Q: What does B2GP-PLYP-D3(BJ)//ωB97X-D3(BJ) give for the gas-phase ion-pair formation e⁻ + c-C4H8 → C4H7⁺ (SMILES [CH]1CCC1) + H⁻ + e⁻ (parent molecule: cyclobutane) (remark: not checked against measurements)?
A: The minimum energy thermochemically required for the reaction at 0 K is 10.50 eV.

Q: What does r2SCAN-D4//ωB97X-D3(BJ) give for the gas-phase reaction e + NbF2Cl → NbF2 + Cl⁺ + 2e (remark: not checked against measurements)?
A: The minimum energy thermochemically required for the reaction at 0 K is 17.46 eV.

Q: What does ωB97M-V//ωB97X-D3(BJ) give for the gas-phase dissociative electron attachment e⁻ + MoCl3Br → MoCl2Br + Cl⁻ (remark: not checked against measurements)?
A: The minimum energy thermochemically required for the reaction at 0 K is -0.27 eV.

Q: What does PBE0-D3(BJ)//ωB97X-D3(BJ) give for the gas-phase dissociative ionization e⁻ + Zr(OiPr)3 → Zr(OiPr)2⁺ + OiPr + 2 e⁻ (remark: not checked against measurements)?
A: The minimum energy thermochemically required for the reaction at 0 K is 10.59 eV.

Q: What does PBE0-D3(BJ)//ωB97X-D3(BJ) give for the gas-phase dissociative ionization e⁻ + Ir(allyl)2 → Ir(allyl) + allyl⁺ + 2 e⁻ (remark: not checked against measurements)?
A: The minimum energy thermochemically required for the reaction at 0 K is 11.82 eV.

Q: What does r2SCAN-D4//ωB97X-D3(BJ) give for the gas-phase dissociative ionization e⁻ + P(OEt)3 → P(OEt)2⁺ + OEt + 2 e⁻ (remark: not checked against measurements; a structure keeps a stray imaginary mode)?
A: The minimum energy thermochemically required for the reaction at 0 K is 9.94 eV.

Q: What does B2GP-PLYP-D3(BJ)//ωB97X-D3(BJ) give for dissociative electron attachment to gas-phase MoCl(CO) yielding Mo(CO)⁻ + Cl (remark: not checked against measurements; a ground state's spin is unsure)?
A: The minimum energy thermochemically required for the reaction at 0 K is 4.11 eV.

Task: estimate the r2SCAN-D4//ωB97X-D3(BJ) result for the OH⁺ + AsO2 + 2e⁻ fragmentation channel of gas-phase AsO2(OH) under electron impact (remark: not checked against measurements).
Answer: minimum energy thermochemically required for the reaction at 0 K 15.98 eV

Task: estimate the CCSD(T)//ωB97X-D3(BJ) result for dissociative electron attachment to gas-phase AuCl3 yielding AuCl2⁻ + Cl (remark: not checked against measurements).
Answer: minimum energy thermochemically required for the reaction at 0 K -3.26 eV

Q: What does ωB97M-V//ωB97X-D3(BJ) give for the gas-phase dissociative ionization e⁻ + ZnEtBr → ZnEt⁺ + Br + 2 e⁻ (remark: not checked against measurements)?
A: The minimum energy thermochemically required for the reaction at 0 K is 11.01 eV.

Q: What does r2SCAN-D4//ωB97X-D3(BJ) give for the gas-phase ion-pair formation e⁻ + CoH(chd) → Co(chd)⁺ + H⁻ + e⁻ (chd: 1,3-cyclohexadiene) (remark: not checked against measurements)?
A: The minimum energy thermochemically required for the reaction at 0 K is 8.47 eV.

Q: What does B2GP-PLYP-D3(BJ)//ωB97X-D3(BJ) give for the gas-phase ion-pair formation e⁻ + SiMe3(vinyl) → SiMe2(vinyl)⁺ + CH3⁻ + e⁻ (remark: not checked against measurements)?
A: The minimum energy thermochemically required for the reaction at 0 K is 9.90 eV.

Q: What does PBE0-D3(BJ)//ωB97X-D3(BJ) give for the gas-phase dissociative electron attachment e⁻ + MoCp2(OMe) → MoCp(OMe)⁻ + Cp (remark: not checked against measurements)?
A: The minimum energy thermochemically required for the reaction at 0 K is 2.81 eV.

Task: estimate the PBE0-D3(BJ)//ωB97X-D3(BJ) result for the gas-phase dissociative electron attachment e⁻ + Mg(OH)(OMe) → Mg(OH) + OCH3⁻ (remark: not checked against measurements).
Answer: minimum energy thermochemically required for the reaction at 0 K 2.38 eV

Task: estimate the CCSD(T)//ωB97X-D3(BJ) result for the gas-phase dissociative electron attachment e⁻ + StBu → (CH3)2CS + CH3⁻ (parent molecule: tert-butanethiyl radical) (remark: not checked against measurements).
Answer: minimum energy thermochemically required for the reaction at 0 K 1.29 eV

Task: estimate the r2SCAN-D4//ωB97X-D3(BJ) result for the gas-phase dissociative ionization e⁻ + InCl(NEt2) → InCl + NEt2⁺ (rearranged) + 2 e⁻ (remark: not checked against measurements).
Answer: minimum energy thermochemically required for the reaction at 0 K 5.84 eV

Task: estimate the B2GP-PLYP-D3(BJ)//ωB97X-D3(BJ) result for the gas-phase dissociative electron attachment e⁻ + SiH3(NMe2) → SiH2(NMe2)⁻ + H (remark: not checked against measurements).
Answer: minimum energy thermochemically required for the reaction at 0 K 2.70 eV

Task: estimate the r2SCAN-D4//ωB97X-D3(BJ) result for the gas-phase dissociative electron attachment e⁻ + WF5(OEt) → WF5 + OEt⁻ (remark: not checked against measurements).
Answer: minimum energy thermochemically required for the reaction at 0 K 2.59 eV

Q: What does CCSD(T)//ωB97X-D3(BJ) give for gas-phase As(OH)2⁺ production via e⁻ + As(OH)3 → As(OH)2⁺ + OH + 2e⁻ (remark: not checked against measurements)?
A: The minimum energy thermochemically required for the reaction at 0 K is 11.45 eV.

Q: What does ωB97M-V//ωB97X-D3(BJ) give for the gas-phase dissociative electron attachment e⁻ + GeMe3(OH) → GeMe3⁻ + OH (remark: not checked against measurements)?
A: The minimum energy thermochemically required for the reaction at 0 K is 3.33 eV.

Task: estimate the ωB97M-V//ωB97X-D3(BJ) result for the gas-phase dissociative electron attachment e⁻ + Te(OMe) → Te⁻ + OCH3 (remark: not checked against measurements).
Answer: minimum energy thermochemically required for the reaction at 0 K 0.17 eV

Task: estimate the PBE0-D3(BJ)//ωB97X-D3(BJ) result for the gas-phase dissociative electron attachment e⁻ + HfBr(NMe2)2 → Hf(NMe2)2⁻ + Br (remark: not checked against measurements).
Answer: minimum energy thermochemically required for the reaction at 0 K 4.57 eV

Q: What does r2SCAN-D4//ωB97X-D3(BJ) give for the electron-induced heterolytic cleavage TeO2Cl2 → TeOCl2⁺ + O⁻ in the gas phase (remark: not checked against measurements)?
A: The minimum energy thermochemically required for the reaction at 0 K is 10.84 eV.

Task: estimate the ωB97M-V//ωB97X-D3(BJ) result for the gas-phase dissociative ionization e⁻ + CuCl(OH2) → CuCl⁺ + H2O + 2 e⁻ (remark: not checked against measurements).
Answer: minimum energy thermochemically required for the reaction at 0 K 11.19 eV

Q: What does r2SCAN-D4//ωB97X-D3(BJ) give for the gas-phase dissociative electron attachment e⁻ + NbOCl2 → NbCl2⁻ + O (remark: not checked against measurements; a ground state's spin is unsure)?
A: The minimum energy thermochemically required for the reaction at 0 K is 6.52 eV.

Q: What does r2SCAN-D4//ωB97X-D3(BJ) give for the electron-induced heterolytic cleavage SiHBr2I → SiHBrI⁺ + Br⁻ in the gas phase (remark: not checked against measurements)?
A: The minimum energy thermochemically required for the reaction at 0 K is 8.00 eV.

Q: What does ωB97M-V//ωB97X-D3(BJ) give for the gas-phase dissociative ionization e⁻ + RhCp → Rh⁺ + Cp + 2 e⁻ (remark: not checked against measurements; an atom's spin-orbit lowering may be too small)?
A: The minimum energy thermochemically required for the reaction at 0 K is 10.41 eV.

Task: estimate the CCSD(T)//ωB97X-D3(BJ) result for the gas-phase dissociative electron attachment e⁻ + AlCl2(NMe2) → AlCl2 + NMe2⁻ (remark: not checked against measurements).
Answer: minimum energy thermochemically required for the reaction at 0 K 3.57 eV

Q: What does B2GP-PLYP-D3(BJ)//ωB97X-D3(BJ) give for dissociative electron attachment to gas-phase SnH2Br yielding SnHBr⁻ + H (remark: not checked against measurements)?
A: The minimum energy thermochemically required for the reaction at 0 K is 0.03 eV.

Task: estimate the CCSD(T)//ωB97X-D3(BJ) result for the gas-phase dissociative electron attachment e⁻ + ZnEt(NH2) → ZnEt + NH2⁻ (remark: not checked against measurements).
Answer: minimum energy thermochemically required for the reaction at 0 K 2.96 eV

Q: What does CCSD(T)//ωB97X-D3(BJ) give for the gas-phase ion-pair formation e⁻ + SnHEt → SnH⁻ + C2H5⁺ + e⁻ (remark: not checked against measurements)?
A: The minimum energy thermochemically required for the reaction at 0 K is 9.05 eV.

Q: What does B2GP-PLYP-D3(BJ)//ωB97X-D3(BJ) give for the gas-phase electron–IrO2I2 collision process yielding the IrO2I⁺ fragment ion, a neutral I atom and 2 free electrons (remark: not checked against measurements; spin-contaminated)?
A: The minimum energy thermochemically required for the reaction at 0 K is 9.82 eV.